We ran r2SCAN on MoSb₂Se (space group P2₁/c) and found that its Mo-4d N(EF) per eV per Mo atom is 0.41, its Sb-5s N(EF) per eV per Sb atom is 0.019, its Sb-5p N(EF) per eV per Sb atom is 0.16 and its Se-4p N(EF) per eV per Se atom is 0.061.
We ran r2SCAN on SrRuN₃ (space group P2/m) and found that its Sr-4d N(EF) per eV per Sr atom is 0.12, its Ru-4d N(EF) per eV per Ru atom is 0.74 and its N-2p N(EF) per eV per N atom is 0.24.
We ran r2SCAN on Ca₃MgAl₃Ge₂ (space group P6̄2m) and found that its Ca-3d N(EF) per eV per Ca atom is 0.21, its Al-3p N(EF) per eV per Al atom is 0.30, its Ge-4s N(EF) per eV per Ge atom is 0.032 and its Ge-4p N(EF) per eV per Ge atom is 0.26.
We ran r2SCAN on BaMg₂Au₂Ga₂ (space group R3̄m) and found that its Ba-5d N(EF) per eV per Ba atom is 0.80, its Au-5d N(EF) per eV per Au atom is 0.081, its Ga-4s N(EF) per eV per Ga atom is 0.040 and its Ga-4p N(EF) per eV per Ga atom is 1.01.
We ran r2SCAN on Ti₅Rh₆In (space group P2/m) and found that its Ti-3d N(EF) per eV per Ti atom is 0.65, its Rh-4d N(EF) per eV per Rh atom is 0.29, its In-5s N(EF) per eV per In atom is 0.024 and its In-5p N(EF) per eV per In atom is 0.23.
We ran r2SCAN on La₃Zn₁₁ (space group Immm) and found that its La-5d N(EF) per eV per La atom is 1.12, its La-4f N(EF) per eV per La atom is 0.10 and its Zn-3d N(EF) per eV per Zn atom is 0.008.
When Mg₄Pd (space group I4₁/a) is calculated with r2SCAN, the Pd-4d N(EF) per eV per Pd atom is 0.073.
When Ba2Ca3Pd4 (space group P21/c) is calculated with r2SCAN, the Ba-5d N(EF) per eV per Ba atom is 0.49, the Ca-3d N(EF) per eV per Ca atom is 0.29 and the Pd-4d N(EF) per eV per Pd atom is 0.074.
We ran r2SCAN on Ti₆TaRh₅ (space group Immm) and found that its Ti-3d N(EF) per eV per Ti atom is 0.72, its Ta-5d N(EF) per eV per Ta atom is 0.33 and its Rh-4d N(EF) per eV per Rh atom is 0.50.
We ran r2SCAN on La₃Pd₇Cu₂ (space group R3̄m) and found that its La-5d N(EF) per eV per La atom is 0.72, its La-4f N(EF) per eV per La atom is 0.085, its Pd-4d N(EF) per eV per Pd atom is 0.18 and its Cu-3d N(EF) per eV per Cu atom is 0.10.
When CaZn2Ga3 (space group Immm) is calculated with r2SCAN, the Ca-3d N(EF) per eV per Ca atom is 0.34, the Zn-3d N(EF) per eV per Zn atom is 0.014, the Ga-4s N(EF) per eV per Ga atom is 0.095 and the Ga-4p N(EF) per eV per Ga atom is 0.35.
We ran r2SCAN on Ti₂Nb₃Ru (space group P6₃/mmc) and found that its Ti-3d N(EF) per eV per Ti atom is 0.63, its Nb-4d N(EF) per eV per Nb atom is 0.49 and its Ru-4d N(EF) per eV per Ru atom is 0.19.
When ScHf₂TiN₄ (space group P2/m) is calculated with r2SCAN, the Sc-3d N(EF) per eV per Sc atom is 0.29, the Hf-5d N(EF) per eV per Hf atom is 0.30, the Ti-3d N(EF) per eV per Ti atom is 1.13 and the N-2p N(EF) per eV per N atom is 0.082.
When TiTeSe (space group P3m1) is calculated with r²SCAN+rVV10, the Ti-3d N(EF) per eV per Ti atom is 0.77, the Te-5s N(EF) per eV per Te atom is 0.005, the Te-5p N(EF) per eV per Te atom is 0.082 and the Se-4p N(EF) per eV per Se atom is 0.11.
We ran r2SCAN on Hf₄C₂PS (space group P6̄m2) and found that its Hf-5d N(EF) per eV per Hf atom is 0.54, its C-2p N(EF) per eV per C atom is 0.072, its P-3p N(EF) per eV per P atom is 0.12 and its S-3p N(EF) per eV per S atom is 0.058.
We ran r2SCAN on Er₂Ni₂In (space group P4/mbm) and found that its Er-5d N(EF) per eV per Er atom is 0.51, its Ni-3d N(EF) per eV per Ni atom is 0.40, its In-5s N(EF) per eV per In atom is 0.030 and its In-5p N(EF) per eV per In atom is 0.58.